Calculated properties

r2SCAN+U+rVV10 run on perovskite CaMoO₃ finished: E_form = -2.65 eV/atom [measured: formation enthalpy -296 kcal/mol, or -2.57 eV/atom (298 K)]